DFT results

Formula; System; Method; Remark; Thermodynamic transition level ε(+2/+1) relative to the valence band maximum of amorphous Si3N4 [eV]; E_CBM(a-Si3N4) − ε(+2/+1) [eV]; Thermodynamic transition level ε(+2/+1) relative to the valence band maximum of amorphous SiO2 [eV]; E_CBM(a-SiO2) − ε(+2/+1) [eV]
V_O near the SiO2/Si3N4 interface; 0.2 Å into the amorphous SiO2 from interface 2, at a site bonded to 2 Si; HSE06; "one site in one model; a metastable level; the defect moves or rebonds away from this site; this method missed its lab check"; 0.57; 3.87; 2.90; 4.57